Simulation summary

| formula | system | method | remark | solute segregation energy to the energetically preferred site from a substitutional site in bulk RhAl (negative if bound) [eV] |
|---|---|---|---|---|
| Mg substituting for Al at the Σ3 (111)[1-10] symmetric tilt grain boundary in CsCl-type RhAl | one solute atom per 0.61 nm² | r²SCAN | not checked against measurements | 0.10 |